Calculated properties

Li2Ag2O3 (space group I-4m2), bands: r2scan by constrained RPA (on r2SCAN's bands without spin) → Hubbard parameter U of the frontier d bands in the constrained random-phase approximation 2.3 eV, U/W for the frontier d manifold in the constrained random-phase approximation 1.53, energy needed to transfer an electron from one ion to another, normalized by its orbitals' broadening from hopping 1.43
Na3MnF6 (space group P21/c) by constrained RPA (on PBEsol's bands without spin) → Hubbard parameter U of the frontier d bands in the constrained random-phase approximation 6.8 eV, Hund's exchange JH of the frontier d bands from constrained RPA 0.51 eV, U/W for the frontier d manifold in the constrained random-phase approximation 5.19, energy needed to transfer an electron from one ion to another, normalized by its orbitals' broadening from hopping 79.44
La2NiO4 (space group I4/mmm) by constrained RPA (on PBEsol's bands without spin) → Hubbard parameter U of the frontier d bands in the constrained random-phase approximation 4.1 eV, Hund's exchange JH of the frontier d bands from constrained RPA 0.51 eV, U/W for the frontier d manifold in the constrained random-phase approximation 0.94, energy needed to transfer an electron from one ion to another, normalized by its orbitals' broadening from hopping 3.03
MgTiTeCl3 (space group P3m1), bands: r2scan by constrained RPA (on r2SCAN's bands without spin) → Hubbard parameter U of the frontier d bands in the constrained random-phase approximation 2.4 eV, Hund's exchange JH of the frontier d bands from constrained RPA 0.34 eV, U/W for the frontier d manifold in the constrained random-phase approximation 1.51, energy needed to transfer an electron from one ion to another, normalized by its orbitals' broadening from hopping 0.83
NeVOF2 (space group P4mm), bands: r2scan by constrained RPA (on r2SCAN's bands without spin) → Hubbard parameter U of the frontier d bands in the constrained random-phase approximation 6.2 eV, Hund's exchange JH of the frontier d bands from constrained RPA 0.44 eV, U/W for the frontier d manifold in the constrained random-phase approximation 1.14, energy needed to transfer an electron from one ion to another, normalized by its orbitals' broadening from hopping 4.29
MnB2O4 (space group I-42d) by constrained RPA (on PBEsol's bands without spin) → Hubbard parameter U of the frontier d bands in the constrained random-phase approximation 4.6 eV, Hund's exchange JH of the frontier d bands from constrained RPA 0.54 eV, U/W for the frontier d manifold in the constrained random-phase approximation 2.84, energy needed to transfer an electron from one ion to another, normalized by its orbitals' broadening from hopping 8.42
cubic perovskite SrNbO3 (space group Pm-3m), bands: r2scan by constrained RPA (on r2SCAN's bands without spin) → Hubbard parameter U of the frontier d bands in the constrained random-phase approximation 3.3 eV, Hund's exchange JH of the frontier d bands from constrained RPA 0.30 eV, U/W for the frontier d manifold in the constrained random-phase approximation 0.86, energy needed to transfer an electron from one ion to another, normalized by its orbitals' broadening from hopping 0.71
NaCr2O4 (space group Cmcm) by constrained RPA (on PBEsol's bands without spin) → Hubbard parameter U of the frontier d bands in the constrained random-phase approximation 3.0 eV, Hund's exchange JH of the frontier d bands from constrained RPA 0.42 eV, U/W for the frontier d manifold in the constrained random-phase approximation 1.35
KCuAlF6 (space group P4mm), bands: pbesol by constrained RPA (on PBEsol's bands without spin) → Hubbard parameter U of the frontier d bands in the constrained random-phase approximation 8.5 eV, Hund's exchange JH of the frontier d bands from constrained RPA 0.60 eV, U/W for the frontier d manifold in the constrained random-phase approximation 2.88, energy needed to transfer an electron from one ion to another, normalized by its orbitals' broadening from hopping 4.36
YCr(BO3)2 (space group R-3) by constrained RPA (on PBEsol's bands without spin) → Hubbard parameter U of the frontier d bands in the constrained random-phase approximation 4.2 eV, Hund's exchange JH of the frontier d bands from constrained RPA 0.48 eV, U/W for the frontier d manifold in the constrained random-phase approximation 10.92, energy needed to transfer an electron from one ion to another, normalized by its orbitals' broadening from hopping 18.16
KV2O2F5 (space group I4/mmm) by constrained RPA (on PBEsol's bands without spin) → Hubbard parameter U of the frontier d bands in the constrained random-phase approximation 5.1 eV, U/W for the frontier d manifold in the constrained random-phase approximation 4.15, energy needed to transfer an electron from one ion to another, normalized by its orbitals' broadening from hopping 4.36
Cu2SiO4 (space group I4_1/amd) by constrained RPA (on PBEsol's bands without spin) → Hubbard parameter U of the frontier d bands in the constrained random-phase approximation 3.1 eV, U/W for the frontier d manifold in the constrained random-phase approximation 2.38, energy needed to transfer an electron from one ion to another, normalized by its orbitals' broadening from hopping 3.05
Tl2CuF4 (space group Cmce) by constrained RPA (on PBEsol's bands without spin) → Hubbard parameter U of the frontier d bands in the constrained random-phase approximation 2.3 eV, U/W for the frontier d manifold in the constrained random-phase approximation 5.66, energy needed to transfer an electron from one ion to another, normalized by its orbitals' broadening from hopping 6.04
Cs2HgPdF6 (space group Fm-3m), bands: r2scan by constrained RPA (on r2SCAN's bands without spin) → Hubbard parameter U of the frontier d bands in the constrained random-phase approximation 3.7 eV, Hund's exchange JH of the frontier d bands from constrained RPA 0.39 eV, U/W for the frontier d manifold in the constrained random-phase approximation 2.69, energy needed to transfer an electron from one ion to another, normalized by its orbitals' broadening from hopping 2.94
K2AgF4 (space group P21/c) by constrained RPA (on PBEsol's bands without spin) → Hubbard parameter U of the frontier d bands in the constrained random-phase approximation 4.6 eV, U/W for the frontier d manifold in the constrained random-phase approximation 32.05, energy needed to transfer an electron from one ion to another, normalized by its orbitals' broadening from hopping 40.99
RbVF3 (space group Pm-3m), bands: r2scan by constrained RPA (on r2SCAN's bands without spin) → Hubbard parameter U of the frontier d bands in the constrained random-phase approximation 7.4 eV, Hund's exchange JH of the frontier d bands from constrained RPA 0.50 eV, U/W for the frontier d manifold in the constrained random-phase approximation 6.96, energy needed to transfer an electron from one ion to another, normalized by its orbitals' broadening from hopping 8.33
Cu2BeO3 (space group I-4m2), bands: r2scan by constrained RPA (on r2SCAN's bands without spin) → Hubbard parameter U of the frontier d bands in the constrained random-phase approximation 3.3 eV, U/W for the frontier d manifold in the constrained random-phase approximation 2.27, energy needed to transfer an electron from one ion to another, normalized by its orbitals' broadening from hopping 1.99
CsNi2F6 (space group Fd-3m) by constrained RPA (on PBEsol's bands without spin) → Hubbard parameter U of the frontier d bands in the constrained random-phase approximation 6.7 eV, Hund's exchange JH of the frontier d bands from constrained RPA 0.59 eV, U/W for the frontier d manifold in the constrained random-phase approximation 2.49
Cs2MnF5 (space group Cmc2_1), bands: r2scan by constrained RPA (on r2SCAN's bands without spin) → Hubbard parameter U of the frontier d bands in the constrained random-phase approximation 6.5 eV, Hund's exchange JH of the frontier d bands from constrained RPA 0.46 eV, U/W for the frontier d manifold in the constrained random-phase approximation 2.83, energy needed to transfer an electron from one ion to another, normalized by its orbitals' broadening from hopping 15.08
V2O4·H2O (space group Fmm2), bands: r2scan by constrained RPA (on r2SCAN's bands without spin) → Hubbard parameter U of the frontier d bands in the constrained random-phase approximation 4.7 eV, U/W for the frontier d manifold in the constrained random-phase approximation 2.98, energy needed to transfer an electron from one ion to another, normalized by its orbitals' broadening from hopping 3.21
Sr2FeO3Br (space group P4/nmm), bands: r2scan by constrained RPA (on r2SCAN's bands without spin) → Hubbard parameter U of the frontier d bands in the constrained random-phase approximation 4.0 eV, Hund's exchange JH of the frontier d bands from constrained RPA 0.42 eV, U/W for the frontier d manifold in the constrained random-phase approximation 0.82, energy needed to transfer an electron from one ion to another, normalized by its orbitals' broadening from hopping 5.35
vanadium(III) chloride (VCl3) (space group R-3) by constrained RPA (on PBEsol's bands without spin) → Hubbard parameter U of the frontier d bands in the constrained random-phase approximation 3.5 eV, Hund's exchange JH of the frontier d bands from constrained RPA 0.41 eV, U/W for the frontier d manifold in the constrained random-phase approximation 4.50, energy needed to transfer an electron from one ion to another, normalized by its orbitals' broadening from hopping 2.48
copper selenate (CuSeO4) (space group P4/n) by constrained RPA (on PBEsol's bands without spin) → Hubbard parameter U of the frontier d bands in the constrained random-phase approximation 3.3 eV, U/W for the frontier d manifold in the constrained random-phase approximation 4.73, energy needed to transfer an electron from one ion to another, normalized by its orbitals' broadening from hopping 5.76
titanium trichloride (TiCl3) (space group P-1), bands: r2scan by constrained RPA (on r2SCAN's bands without spin) → Hubbard parameter U of the frontier d bands in the constrained random-phase approximation 4.4 eV, Hund's exchange JH of the frontier d bands from constrained RPA 0.42 eV, U/W for the frontier d manifold in the constrained random-phase approximation 5.55, energy needed to transfer an electron from one ion to another, normalized by its orbitals' broadening from hopping 3.72